MgAg2GeSe4 in I-4, (103) face, terminated by Se over Mg and, on the other side, terminated by Ge over Se and Ag by r2SCAN+rVV10 → surface energy γ̄ (mean of top and bottom surfaces) 0.59 J/m2, average tensile surface stress (τ_11 + τ_22)/2 0.0 N/m
ErPtSb in F-43m, (311) surface, ending in half a plane of Er over Pt and, on the other side, ending in half a plane of Er over Sb by DFT (r2SCAN) → surface energy γ̄ (mean of top and bottom surfaces) 1.46 J/m2, average tensile surface stress (τ_11 + τ_22)/2 0.4 N/m
YAgSb2 (yttrium silver antimonide) in P4/nmm, (001) face, terminated by 2 Sb over Y and, on the other side, terminated by Y over Sb by DFT (r2SCAN) → surface energy γ̄ (mean of top and bottom surfaces) 0.91 J/m2, average tensile surface stress (τ_11 + τ_22)/2 -0.2 N/m
cubic Laves phase Mg2La, (110) face, terminated by LaMg over Mg and, on the other side, terminated by Mg over LaMg by DFT (r2SCAN) → surface energy γ̄ (mean of top and bottom surfaces) 0.94 J/m2, average tensile surface stress (τ_11 + τ_22)/2 0.3 N/m
Ho-Ni-Pb compound Ho2Ni2Pb in Cmmm, (010) face, terminated by Ho over Ni and, on the other side, terminated by Pb over Ho by DFT (r2SCAN) → surface energy γ̄ (mean of top and bottom surfaces) 1.12 J/m2, average tensile surface stress (τ_11 + τ_22)/2 1.5 N/m
B2 YRh in Pm-3m, (100) surface, ending in Rh over Y and, on the other side, ending in Y over Rh by DFT (r2SCAN) → surface energy γ̄ (mean of top and bottom surfaces) 2.00 J/m2, average tensile surface stress (τ_11 + τ_22)/2 -1.0 N/m
Er3CoSi3 (erbium cobalt silicide) in C2/m, (001) face, terminated by Er over Co and, on the other side, terminated by Si over Er by DFT (r2SCAN) → surface energy γ̄ (mean of top and bottom surfaces) 1.37 J/m2, average tensile surface stress (τ_11 + τ_22)/2 1.9 N/m
TiFe6Ge6 (titanium iron germanide) in P6/mmm, (10-10) face, terminated by 2 Ge over 4 Fe and, on the other side, terminated by TiFe2Ge2 over 2 Ge by DFT (r2SCAN) → surface energy γ̄ (mean of top and bottom surfaces) 1.48 J/m2, average tensile surface stress (τ_11 + τ_22)/2 1.4 N/m
BaLa2CoS5 (barium lanthanum cobalt sulfide) in I4/mcm, (001) face, terminated by half a layer of S over BaCo and, on the other side, terminated by half a layer of S over La2S by DFT (r2SCAN) → surface energy γ̄ (mean of top and bottom surfaces) 0.79 J/m2, occupied surface-state energy relative to the VBM 0.28 eV, average tensile surface stress (τ_11 + τ_22)/2 -0.2 N/m
Sc-Mg-Co compound ScMgCo4 in F-43m, (111) face, terminated by Co over Sc and, on the other side, terminated by Mg over 3 Co by DFT (r2SCAN) → surface energy γ̄ (mean of top and bottom surfaces) 1.97 J/m2, average tensile surface stress (τ_11 + τ_22)/2 1.9 N/m
ScHf3S6 (scandium hafnium sulfide) in C2/m, (001) face, terminated by Hf over 3 S and, on the other side, terminated by 3 S over ScHf2 by DFT (r2SCAN) → surface energy γ̄ (mean of top and bottom surfaces) 0.82 J/m2, average tensile surface stress (τ_11 + τ_22)/2 -0.7 N/m
Ba-Mg-In-Al compound BaMgInAl2 in Imm2, (001) face, terminated by half a layer of Ba over In and, on the other side, terminated by half a layer of Ba over Al by DFT (r2SCAN) → surface energy γ̄ (mean of top and bottom surfaces) 0.93 J/m2, average tensile surface stress (τ_11 + τ_22)/2 0.6 N/m
Ti-V-Pd compound Ti2VPd in P4/mmm, (101) face, terminated by V over Ti and, on the other side, terminated by Ti over Pd by DFT (r2SCAN) → surface energy γ̄ (mean of top and bottom surfaces) 2.10 J/m2, average tensile surface stress (τ_11 + τ_22)/2 1.6 N/m
Sr-Ca-Pd-Sn compound SrCaPd2Sn4 in Amm2, (001) face, terminated by Ca over 2 Sn and, on the other side, terminated by Sr over 2 Sn by DFT (r2SCAN) → surface energy γ̄ (mean of top and bottom surfaces) 0.58 J/m2, average tensile surface stress (τ_11 + τ_22)/2 0.5 N/m
V5Ga2C3 in R-3m, (10-11) surface, ending in V over C, Ga, V and V and, on the other side, ending in Ga over V, V, C, C and V by DFT (r2SCAN) → surface energy γ̄ (mean of top and bottom surfaces) 2.32 J/m2, average tensile surface stress (τ_11 + τ_22)/2 2.3 N/m
Ni4FeS4 (nickel iron sulfide) in I-42m, (101) face, terminated by Ni over S, Ni, S and NiFe and, on the other side, terminated by S over Ni, S and NiFe by DFT (r2SCAN) → surface energy γ̄ (mean of top and bottom surfaces) 0.68 J/m2, average tensile surface stress (τ_11 + τ_22)/2 -1.0 N/m
Ru-Ir-Pd-Pt compound RuIrPdPt in P4mm, (001) face, terminated by Pt over Ru and, on the other side, terminated by Pd over Ir by DFT (r2SCAN) → surface energy γ̄ (mean of top and bottom surfaces) 1.74 J/m2, average tensile surface stress (τ_11 + τ_22)/2 1.8 N/m
ordered Hf1.5Zr0.5Ga in Fmm2, (111) face, terminated by Hf over Ga and Zr and, on the other side, terminated by Hf over Ga, Hf and Zr by DFT (r2SCAN) → surface energy γ̄ (mean of top and bottom surfaces) 1.95 J/m2, average tensile surface stress (τ_11 + τ_22)/2 2.0 N/m
Ca-In-Al compound Ca5InAl2 in I4/mcm, (101) face, terminated by half a layer of Ca over In and, on the other side, terminated by half a layer of Ca over Al, Ca and Ca by DFT (r2SCAN) → surface energy γ̄ (mean of top and bottom surfaces) 0.77 J/m2, average tensile surface stress (τ_11 + τ_22)/2 0.0 N/m
Fe-Ni-Pd compound Fe2NiPd in P4/mmm, (001) face, terminated by NiPd over 2 Fe and, on the other side, terminated by 2 Fe over NiPd by DFT (r2SCAN) → surface energy γ̄ (mean of top and bottom surfaces) 2.24 J/m2, average tensile surface stress (τ_11 + τ_22)/2 2.0 N/m
Sc4GeS3 in I4/mmm, (101) face, terminated by ScS over ScS and ScGe and, on the other side, terminated by ScS over ScGe by DFT (r2SCAN) → surface energy γ̄ (mean of top and bottom surfaces) 1.03 J/m2, average tensile surface stress (τ_11 + τ_22)/2 0.9 N/m
Ti5CN4 in R-3m, (10-11) face, terminated by N over Ti and N and, on the other side, terminated by Ti over N, C, Ti and Ti by DFT (r2SCAN) → surface energy γ̄ (mean of top and bottom surfaces) 2.86 J/m2, average tensile surface stress (τ_11 + τ_22)/2 0.8 N/m
MnV2Se4 (manganese vanadium selenide) in C2/m, (20-1) face, terminated by Se over VSe by DFT (r2SCAN) → surface energy γ̄ (mean of top and bottom surfaces) 0.32 J/m2, average tensile surface stress (τ_11 + τ_22)/2 1.1 N/m
LaMgPtGe2 (lanthanum magnesium platinum germanide) in I-4m2, (103) face, terminated by half a layer of Mg over Ge and, on the other side, terminated by half a layer of Mg over Pt by DFT (r2SCAN) → surface energy γ̄ (mean of top and bottom surfaces) 1.07 J/m2, average tensile surface stress (τ_11 + τ_22)/2 1.1 N/m